First-principles data

Formula & Symmetry & System & Theory & Remark & Result \\
\hline
S at the [1$\bar{1}$00](11$\bar{2}$1) STGB in hcp Ru (tilt axis [1$\bar{1}$00], boundary plane (11$\bar{2}$1)) & - & one Ru atom replaced by solute per 0.84 nm² of GB, 0.7 Å from the boundary plane & r²SCAN & this method missed its lab check & energy of the segregated solute minus that of the solute on a substitutional site in bulk Ru -1.40 eV \\
Si(100)-(2×1), with one H on each dimer atom & - & reaction Si-H* + SiH3(NiPr2) → Si-SiH3* + HNiPr2 (ligand exchange on a hydrogen-ended surface), 1.18 nm² cell & transition-state theory on ωB97M-V//r2SCAN+rVV10 & not checked against measurements & lg(k/s⁻¹), adsorbed state → TS, at 100 °C -4.2; lg(k/s⁻¹), adsorbed state → TS, at 200 °C -0.7; lg(k/s⁻¹), adsorbed state → TS, at 300 °C 1.6; lg(k/s⁻¹), adsorbed state → TS, at 400 °C 3.1 \\
Rh(CH$_2$CHCH$_2$)(CO)$_2$ + HCOOH → Rh(HCOO)(CO)$_2$ + CH$_3$CHCH$_2$ (gas-phase protonolysis) & - & - & ωB97X-D3(BJ) & - & r_Rh–O (new bond in product 1) 2.11 Å; Mayer bond order (MBO) of the newly formed Rh–O bond in the first product 0.84; partial atomic charge (Hirshfeld) on Rh in product 1 0.28 e; length of the newly formed H–C bond in the second product 1.10 Å; Mayer bond order (MBO) of the newly formed H–C bond in the second product 0.96 \\
gas-phase reaction SiEtCl3 → SiEtCl2 + Cl & - & - & a collision-limit estimate on ωB97M-V//PBE0-D3(BJ) & not checked against measurements & upper bound on log10(k∞/s⁻¹) at 200 °C -35.2; upper bound on log10(k∞/s⁻¹) at 300 °C -26.1; upper bound on log10(k∞/s⁻¹) at 400 °C -19.7 \\
zb-Ga$_{0.75}$Sc$_{0.25}$N:O (6.25% of anion sites) with compensating cation vacancies (2.08% of cation sites) & - & fully relaxed, single Ga$_{35}$Sc$_{12}$N$_{45}$O$_3$ SQS & r2SCAN+rVV10 & - & Ga effective coordination number 4.0; d$_{mean}$(Ga), bond length 1.954 Å; Sc effective coordination number 4.0; d$_{mean}$(Sc), bond length 2.061 Å; N effective coordination number 3.9; d$_{mean}$(N), bond length 1.977 Å \\
reduced-density amorphous InGaZnO$_4$ (ρ = 5.24 g cm⁻³) & - & O atom (bonded to 1 In and 3 Zn; 3.98 Å from the defect) at interstitial H (charge +1; as a hydroxyl; nearest metals Zn at 2.4 Å, Zn at 2.4 Å, In at 2.7 Å, In at 2.7 Å and In at 2.7 Å) & r²SCAN & such values missed their lab check; a learned potential made the glass & ¹⁷O quadrupolar coupling constant C_Q 1.72 MHz; asymmetry parameter of the nuclear quadrupole interaction 0.14 \\
gaseous Mo(PF3)5⁻ & - & doublet, anion of: pentakis(trifluorophosphine)molybdenum & ωB97X-D3(BJ) & - & Hirshfeld charge on Mo -0.15 e; least positive Hirshfeld charge on one trifluorophosphine ligand -0.23 e; most positive Hirshfeld charge on one trifluorophosphine ligand -0.16 e; Hirshfeld spin population ρ$_{spin}$(Mo) 0.45; lowest Hirshfeld spin population on one trifluorophosphine ligand 0.01; highest Hirshfeld spin population on one trifluorophosphine ligand 0.14 \\
TS2 for aqueous Si–N hydrolysis of Si(OH)$_3$-N(CH$_3$)$_2$ (SiCN cluster model) by H2O & - & 3 further explicit waters, in pure water, associative path; at this point: Si-N breaks and H transfer & ωB97M-V/SMD//B3LYP-D4 & - & WBI of the Si–N bond to the leaving group 0.15; intrinsic atomic orbital (IAO) charge on the Si center 1.90 e; IAO partial charge of the leaving nitrogen atom -0.50 e \\
a-Al$_2$O$_3$ with 7.2 F/nm² & - & reaction Al* + 3 F* + 2 HCl(g) → Al vacancy + AlFCl2(g) + 2 HF(g) at a top Al atom (originally bonded to 2 O and 2 F), in-plane supercell area: 1.11 nm2 & RPBE//r2SCAN+rVV10 & r2SCAN+rVV10 missed its lab check on which materials etch; one patch of a glass that a learned potential made; the surface is metastable, as it has a lower form & energy of the overall reaction per atom removed 2.15 eV \\
C_O with added F near the a-Al$_2$O$_3$/a-InGaZnO$_4$ interface & - & distance from interface 1 into the amorphous InGaZnO$_4$: 1.2 Å & r²SCAN & one site in one model; includes a wider rearrangement of the stack; a nearby site is lower; a lower state of another sort isn't counted; not checked against measurements & E$_{bind}$ (> 0 if bound) relative to interstitial F 6.3 Å into amorphous InGaZnO$_4$, E$_F$ at VBM (a-InGaZnO$_4$) -0.62 eV; binding energy versus interstitial F 6.3 Å into amorphous InGaZnO$_4$, positive if bound, E$_F$ at the center of the a-InGaZnO$_4$ band gap 0.16 eV; energy to release F to an interstitial site 6.3 Å into amorphous InGaZnO$_4$, Fermi level at the CBM of amorphous InGaZnO$_4$ 0.16 eV \\
Nb (columbium) & Im$\bar{3}$m & under (123)[$\bar{1}$$\bar{1}$1] shear, all other stress components relaxed & RPBE & not checked against measurements & γ$_{eng}$ at τ$_{peak}$ 21 % \\
wurtzite ZnO & P63mc & N on O's site, charge +2, spin 1/2, about Cs symmetry, nucleus: Zn with 2 O at 1.91 Å, 1 N at 1.93 Å and 2 Zn at 2.75 Å, 1.93 Å from the atom with the most spin & PBEsol on HSE06 geometries & this charge is never the stable one & ⁶⁷Zn electric quadrupole coupling e²qQ/h 45.8 MHz; ∫(ρ↑ − ρ↓) dV over the atom's Voronoi cell 0.008 electrons \\
the gas-phase ion-pair formation e⁻ + AuCl(PH3) → AuCl⁻ + PH3⁺ + e⁻ & - & - & ωB97M-V//ωB97X-D3(BJ) & not checked against measurements & thermodynamic threshold energy at 0 K 10.09 eV \\
amorphous 1:1:4 indium-gallium-zinc oxide & - & O atom (bonded to 3 In and 1 Zn; 3.82 Å from the defect) at interstitial H (charge +1; as a hydroxyl; nearest metals Zn at 2.5 Å, Zn at 2.5 Å, In at 2.6 Å, Zn at 2.7 Å and In at 2.7 Å) & LAK on r2SCAN geometries & such values missed their lab check; a learned potential made the glass; includes a lasting rearrangement of the glass & ¹⁷O quadrupolar coupling constant C_Q 2.35 MHz \\
the gas-phase dissociative electron attachment e⁻ + TiCl3Br → TiCl3⁻ + Br & - & - & ωB97M-V//ωB97X-D3(BJ) & not checked against measurements; unsure, as CCSD(T) disagrees & thermodynamic threshold energy at 0 K 0.67 eV \\
t-phase Hf$_{0.5}$Zr$_{0.5}$O$_2$ (P42/nmc) with 6.25% Ca (cation-site basis) and 3.12% compensating O vacancies (O-site basis) & - & ε$_{xx}$ = ε$_{yy}$ = -2% referred to the polar phase's (111) plane, this phase's own lowest-energy orientation, one SQS realization, Hf$_{15}$Zr$_{15}$Ca$_2$O$_{62}$ & r²SCAN & not checked against measurements; the tetragonal cell is distorted, and is tetragonal only on average & pseudocubic lattice parameter, shortest axis 5.094 Å; intermediate pseudocubic lattice constant 5.122 Å; largest of the three pseudocubic cell lengths 5.149 Å \\
amorphous In-Ga-Zn oxide (In:Ga:Zn = 2:1:3) & - & O atom (bonded to 1 In and 3 Zn at 1.99 to 2.05 Å), defect-free, quenched sample 2 & r²SCAN & such values missed their lab check; a learned potential made the glass & ¹⁷O quadrupolar coupling constant C_Q -1.87 MHz; asymmetry parameter of the nuclear quadrupole interaction 0.23 \\
gas-phase reaction Si(nPr)(OMe)3 + NH3 → Si(NH2)(OMe)3 + C3H8 & - & - & transition-state theory on r2SCAN-D4//PBE0-D3(BJ) & not checked against measurements; the barrier from the reactants' complex may be much higher & log10 of the pseudo-first-order rate coefficient (s⁻¹) at 200 °C under 100 Pa of the co-reactant -20.4; log10 of the pseudo-first-order rate coefficient (s⁻¹) at 300 °C under 100 Pa of the co-reactant -16.6; log10 of the pseudo-first-order rate coefficient (s⁻¹) at 400 °C under 100 Pa of the co-reactant -13.8 \\
S at the Σ9 (114)[1-10] symmetric tilt grain boundary in fcc Rh & - & one solute atom per 1.23 nm² & GGA-PBEsol & only its sign in r2SCAN was checked against measurements; the fracture surfaces are metastable & solute-induced change in the work of separation per solute atom in the Rice-Wang model, solute staying where cleavage leaves it (negative = embrittling) -1.80 eV \\
HCOOH adsorbed on hydroxylated anatase TiO2(001), with 4.7 terminal OH per nm² & - & coverage 0.78 per nm², intact & ωB97M-V//r2SCAN+rVV10 & not checked against measurements; the real surface's reconstruction is left out & binding energy to the surface (negative if bound) -0.78 eV \\
PtSn4-type IrSn$_4$ & - & relaxed using the r2SCAN functional, c the shortest axis and b the longest & LAK & - & resistivity–mean free path product for transport along a, constant-λ approximation 18.3 ×10⁻¹⁶ Ω m²; ρ₀λ product along b (constant mean free path approximation) 27.1 ×10⁻¹⁶ Ω m²; resistivity–mean free path product for transport along c, constant-λ approximation 18.9 ×10⁻¹⁶ Ω m²; ρλ product (constant mean free path, from the direction-averaged conductivity) 20.8 ×10⁻¹⁶ Ω m² \\
Y3Pd4 & R-3 & r2SCAN structure & LAK + Boltzmann transport with a constant relaxation time & the same calculation in r2SCAN missed its lab check on Hall coefficients for a constant mean free path; the mean Hall coefficient's sign depends on the scattering that is assumed & ordinary low-field Hall coefficient R$_H$ for B ∥ a at 295 K (negative for electrons) -2.18 ×10⁻¹⁰ m³/C; low-field ordinary Hall coefficient R$_H$ at 295 K for B ∥ c -0.248 ×10⁻¹⁰ m³/C; orientation-averaged normal Hall coefficient at 295 K (low field, negative for n-type conduction) -1.54 ×10⁻¹⁰ m³/C \\
quartz (silicon(IV) oxide) & P3$_2$21 & sulfur substitutional on oxygen next to the oxygen vacancy, net magnetization 1 μB (q = +1), 0 μB (q = 0), metastable geometry for q = 0 & r²SCAN & one charge is never the lowest (negative U); such values missed their lab check & full width at half maximum of the emission band at 0 K for electron capture at charge +1 0.64 eV; PL band width W(0 K) for hole capture by the 0 state 0.65 eV \\
amorphous In-Ga-Zn oxide (In:Ga:Zn = 1:3:6) & - & Zn atom (bonded to 4 O and 1 H; to 4 O without the defect; 1.75 Å from the defect) at an O vacancy holding one H (charge -1; as H on metal; the missing O was bonded to 1 Ga and 3 Zn; nearest metals Zn at 1.4 Å, Zn at 1.4 Å, Zn at 1.6 Å, Zn at 3.4 Å and Zn at 3.4 Å) & r²SCAN & such values missed their lab check; a learned potential made the glass; metals trap two of the electrons, and in HSE06 such forms are almost never as stable as charge +1 & ⁶⁷Zn NMR quadrupolar coupling parameter C_Q 9.2 MHz; asymmetry parameter of the nuclear quadrupole interaction 0.64 \\